Calculated properties

[rev-vdW-DF2 on r²SCAN+rVV10 geometries] WO₃ in non-crystalline form, reaction W-O + HCl → W-Cl + H-O of one molecule with one W-O bond, site-averaged over 3 representative bonds (remark: barely checked against measurements; a learned potential made the glass; its cells are open ones, with large voids; probably about 0.2 eV too low, to judge by coupled cluster on molecules; the search is unsure in glasses with a metal; at some sites the attacked bond doesn't fully break): transition-state energy relative to the gas-phase molecule and pristine glass = 0.60 eV
[rev-vdW-DF2] atomic Al adsorbed on Al-terminated γ-TiAl(110) precovered with 17.5 Al per nm², in-plane cell area 1.37 nm² (remark: this method missed its lab check on clean surfaces): formation energy referenced to solid Al = 0.11 eV, E_ads − E_ads(clean surface), positive if weaker = -0.13 eV
[PBEsol + non-self-consistent spin-orbit coupling on rescaled r²SCAN geometries] Ir [Fm-3m], free-standing 3.11 nm thick (111) film, 14 atomic layers, with 7.8 N atoms/nm² adsorbed in an ordered layer on the top face, 300 K, current along [1-21] (remark: not checked against measurements): ballistic conductance per unit width at E − E_F = -0.2 eV = 56.1 G₀/nm, ballistic conductance per unit width at E − E_F = -0.1 eV = 56.9 G₀/nm, ballistic conductance per unit width at E − E_F = +0.1 eV = 55.5 G₀/nm, ballistic conductance per unit width at E − E_F = +0.2 eV = 54.4 G₀/nm
[HSE06] Al_Si near the SiO₂/Al₀.₂₅Ga₀.₇₅N polar-face interfaces, interface 1, a-SiO₂ on the metal face of Al₀.₂₅Ga₀.₇₅N(0001), 5.9 Å into the SiO₂, site coordinated by 4 O (remark: one site in one model): total spin moment in charge state 0 = 1 μB, shortest bond distance from the Al atom, to a neighbouring O, charge state 0 = 1.691 Å, IAO partial charge on Al (charge state 0) = 1.43 e, largest Hirshfeld atomic magnetic moment, on O, in charge state 0 = 0.61 μB